First-principles data

DFT-LDA run on ScIn3Ti2Zn2N2 (Fmmm) (remark: doubtful: it includes the strain energy of another functional's geometry) finished: formation energy referenced to the P4/mmm phases of Sc2TiZnN and In2TiZnN = -23.47 meV per atom